DFT results

4H-SiC, Zn interstitial defect, 4H polytype, charge +2, no free-carrier scattering, 1e20 defects/cm³, averaged over directions / PBEsol (partly with r²SCAN force constants) + T-matrix and Boltzmann transport (remark: the same calculation in r2SCAN missed its lab check on dopants that give free carriers; the defect's scattering is probably a little low) / relative reduction in κ_ph (300 K) 62 % / defect-induced thermal resistivity at 300 K 3.8 m K/kW